Computed values

Crystal; Symmetry; Case; measured; Method; Remark; Result
Sc3InSe6; R3; -; -; HSE; -; computed band gap 1.7 eV
AgBiO3; R-3; -; density = 8.18 g/cm³ (ilmenite-type, 296 K, from unit cell, neutron powder diffraction); r2SCANh; -; "calculated density 8.24 g/cm3; formation energy with respect to competing phases 66 meV per atom"
NaGaO2 (sodium gallium oxide); R-3m, no. 166; wavelength: 589; -; HSE; -; "index of refraction at λ = 589 nm (HSE06) 1.77; double refraction at 589 nm calculated from HSE06 hybrid-functional bands 0.068"
CsK2Sc(PO4)2; P-3m1, no. 164; -; -; r²SCAN; without LO-TO splitting; ω_max(Γ) 1164 1/cm
KGaSb4 (potassium gallium antimonide); Pnma, no. 62; -; -; r²SCAN; -; formation energy per atom -0.3 eV per atom
La5AuIn2 intermetallic; Pbam, no. 55; -; -; Meep, on r2SCAN; -; "image contrast of the mask's dense lines 93.0 %; mask ΔBF between two pitches 13.5 nm"
MgTc; Pm-3m; -; -; r2SCAN+rVV10; -; computed band gap 0.0 eV
CsNdCdTe3 (cesium neodymium cadmium telluride); Cmcm, no. 63; -; -; r2SCAN+rVV10; -; lattice thermal conductivity along the most conductive direction at 300 K (BTE, r2SCAN) 1.41 W/mK